Calculations on Rb2CdSnCl6 (R-3, #148) with HISS+SOC yield a calculated band gap of 3.36 eV.

With r2SCAN, we obtain for PbZn3Se2Te2 (Cm, #8) (at the lattice parameters of CdZn3Se2Te2) a calculated band gap of 1.06 eV.

Calculations on K3NaC4N4 (Pm, #6) with r2SCAN yield a calculated band gap of 6.10 eV.

With HSE12s, we obtain for Pd6In3Tl2Ga (Cmmm, #65) a calculated band gap of 0.00 eV.

With HSE06, we obtain for Au2HgSiS3Se (Cm, #8) a calculated band gap of 1.57 eV.

Calculations on RhZnCu4 (F-43m, #216) with vdW-DF-cx yield a calculated band gap of 0.00 eV.

Calculations on CdHgSeTe (Pm, #6) (uniaxial strain ∥ [001]: +1.6%, transverse dimensions constant) with N12 yield a calculated band gap of 0.00 eV.

With HSE12, we obtain for YZnGa (P63mc, #186) (under 4 GPa pressure) a calculated band gap of 0.00 eV.

With GW (G0W0 from HSE06), we obtain for SrMg2AsSb (P3m1, #156) a calculated band gap of 1.94 eV.

Calculations on KAsS2 (P-3m1, #164) with PBEsol yield a calculated band gap of 0.76 eV.

Calculations on CaNiSn (P4/nmm) (on the lattice of CaNiGe) with OFR2 yield a calculated band gap of 0.00 eV.

Calculations on LaIr2B2 (Fddd, #70) with optB88-vdW yield a calculated band gap of 0.00 eV.

Calculations on AgHg2GaS4 (I-42m) (+2% biaxial strain in the (001) plane) with HSE06 yield a calculated band gap of 1.16 eV.

With HISS, we obtain for WZr3Si3Ge (Pm) (on the lattice of WTi3Si3Ge) a calculated band gap of 0.00 eV.

Calculations on Mg2SSe (P-4m2, #115) with r2SCAN yield a calculated band gap of 3.48 eV.

With PBEsol, we obtain for MgCd2SbClI2 (Pm) a calculated band gap of 0.65 eV.